crystal	space group	case	observed	theory	result
Ti6CN2	P42/mnm	(110) surface	-	r²SCAN	Ead (intact NH₃, r2SCAN) -1.24 eV
LaSeS₅	P1	-	-	r²SCAN+rVV10	single-particle level of the hole polaron measured from the VBM 0.61 eV; energy gain upon hole self-trapping 0.17 eV
TiTaCu	P4/nmm	(110) surface	-	r²SCAN	E_surf 2.17 J m-2
beta-FeB	Pnma	(211) surface	FeB (Pnma): work function 3.6 eV	r²SCAN	vacuum work function 4.80 eV
NbSe (niobium monoselenide)	P6₃/mmc	-	-	r²SCAN+rVV10	magnetic moment 0.00 μB/atom
ZnNaKP₂O₇	P2₁/c	-	-	r²SCAN	flatness of the equilibrium crystal shape 1.15; area fraction of the dominant facet family in the Wulff shape 40 %; mean specific surface energy of the Wulff polyhedron 0.547 J m-2; formation energy of a 5-nanometer particle -2.301 eV per atom
Zn₃Pt₂Y₃(010) slab	Cmcm	-	-	r²SCAN	E_surf 1.01 J m-2
Pt₅Fe₂(31-2) slab	C2/c	-	-	r²SCAN	vacuum work function 5.17 eV
Ga₅NiSc	P4/mmm	-	-	r²SCAN+rVV10	magnetic moment 0.00 μB/atom
Ru₄MnHf₃	P4/mmm	-	-	r²SCAN	magnetic moment 0.00 μB/atom
InPd₂Se₃	P-3m1	-	-	r²SCAN+rVV10	enthalpy of formation -0.46 eV per atom
BiZr₂Sc	Cmcm	-	-	r²SCAN+rVV10	particle elongation (Gibbs–Wulff construction) 1; flatness of the equilibrium crystal shape 1.5; area fraction of the dominant facet family in the Wulff shape 38 %; mean specific surface energy of the Wulff polyhedron 1.30 J m-2; formation energy of a 5-nanometer particle -0.207 eV per atom; ECS sphericity 0.90
Y2ZnS4	Fd-3m	-	-	HSE06	calculated band gap 1.64 eV
MoZrN(001) slab	P4/nmm	-	-	r²SCAN	Ead (intact NH₃, r2SCAN) -0.74 eV
MnHfF6	Fm-3m	-	-	r²SCAN+U	enthalpy of formation -3.67 eV per atom
Dy₄LiSe₅	I4/m	-	-	r²SCAN	average volume per atom 23.2 A^3/atom